Computed values

r2SCAN+rVV10 gives tetragonal ZnGaAlS₄ (I-4) (+2.4% biaxial strain in the (001) plane, other dimensions held) a directionally averaged hole effective mass (harmonic mean) of 0.679 m_e. rVV10 predicts that monoclinic C₁₈H₁₄N₂S₄ (P2₁/c) (-1% biaxial strain in the (100) plane) (remark: doubtful) has a directionally averaged hole effective mass (harmonic mean) of 3.631 m_e. rVV10 gives monoclinic C₃H₆O (P2₁/c) (at 3 GPa) (remark: doubtful) a directionally averaged hole effective mass (harmonic mean) of 4.554 m_e. r2SCAN+D3(BJ) predicts that monoclinic C₄H₂N₄S₄ (C2/c) (at 6 GPa) (remark: doubtful) has a directionally averaged hole effective mass (harmonic mean) of 2.129 m_e. r2SCAN gives Mg2Zn2SSe3 (R3m) a directionally averaged hole effective mass (harmonic mean) of 0.462 m_e. PBEsol predicts that monoclinic Cs₂Sn₂O₅ (C2/m) (remark: doubtful) has a directionally averaged hole effective mass (harmonic mean) of 5.339 m_e. r2SCAN gives triclinic ordered Hg₀.₂Zn₀.₄Cd₀.₄S₀.₂Te₀.₈ (P1) a directionally averaged hole effective mass (harmonic mean) of 0.220 m_e. r2SCAN+D3(BJ) gives monoclinic C₆H₅NO₃ (P2₁/m) (at 1 GPa) a directionally averaged hole effective mass (harmonic mean) of 2.206 m_e. rev-vdW-DF2 predicts that orthorhombic ordered GeSe₀.₅Te₀.₅ (Pmn2₁) (remark: doubtful: the gap is so narrow that the bands may be inverted) has a directionally averaged hole effective mass (harmonic mean) of 0.219 m_e. PBEsol predicts that orthorhombic barium metatitanate (remark: doubtful) has a directionally averaged hole effective mass (harmonic mean) of 1.197 m_e. r2SCAN predicts that tetragonal AgInSe₂ (AISe) (P4₂/m) has a directionally averaged hole effective mass (harmonic mean) of 0.824 m_e, a shear modulus (VRH average) of 3.25 GPa, a polycrystalline Young's modulus (Hill) of 8.65 GPa, a C11 of 11.45 GPa and a C12 of 4.21 GPa. GFN1-xTB (tight binding) predicts that karrooite (magnesium dititanate) (Cmcm) (+1.6% biaxial strain in the (010) plane, other dimensions held) has a directionally averaged hole effective mass (harmonic mean) of 0.775 m_e, a strain energy of 4.369 meV per atom and a half-trace of the in-plane stress tensor (compression negative) of 4.232 GPa. rVV10 gives triclinic C₁₆H₄I₄P₄ (P-1) (at 1.5 GPa) a directionally averaged hole effective mass (harmonic mean) of 1.179 m_e. rVV10 predicts that trigonal MgTiN₂ (P3m1) (remark: doubtful) has a directionally averaged hole effective mass (harmonic mean) of 0.514 m_e. rVV10 gives monoclinic C₂₂F₁₄ (tetradecafluoropentacene) (P2₁/c) (-3% biaxial strain in the (010) plane, other dimensions held) a directionally averaged hole effective mass (harmonic mean) of 1.790 m_e, a strain energy of 3.798 meV per atom and a half-trace of the in-plane stress tensor (compression negative) of -2.199 GPa. LDA gives PbClI (Pnma) (remark: doubtful) a directionally averaged hole effective mass (harmonic mean) of 1.633 m_e. HSE06 predicts that trigonal SrPbTeO₆ (P312) (remark: doubtful) has a directionally averaged hole effective mass (harmonic mean) of 5.390 m_e. LDA gives trigonal Sn₂TeS₆ (P-31m) a directionally averaged hole effective mass (harmonic mean) of 1.754 m_e. WC predicts that rhombohedral ordered Hg₀.₂Zn₀.₈Te (R3m) has a directionally averaged hole effective mass (harmonic mean) of 0.170 m_e. r2SCAN gives cubic LiVPtHg (F-43m) a directionally averaged hole effective mass (harmonic mean) of 0.301 m_e, a shear modulus (VRH average) of 31.82 GPa, a polycrystalline Young's modulus (Hill) of 89.03 GPa, a C11 of 162.6 GPa and a C12 of 139.0 GPa. r2SCAN+D3(BJ) gives MoClI3 (P63mc) a directionally averaged hole effective mass (harmonic mean) of 2.500 m_e and a largest local magnetic moment (spin contribution) of 1.591 μ_B. LDA gives montroydite (mercury monoxide) (Pnma) (-2.4% uniaxial strain along [010]) (remark: doubtful) a directionally averaged hole effective mass (harmonic mean) of 1.185 m_e. TM predicts that trigonal Sr₃Ga₃Ge₂TaO₁₄ (P321) (+3% biaxial strain in the (0001) plane) (remark: doubtful) has a directionally averaged hole effective mass (harmonic mean) of 3.047 m_e. r2SCAN predicts that chalcopyrite silver thioaluminate (remark: doubtful) has a directionally averaged hole effective mass (harmonic mean) of 1.271 m_e.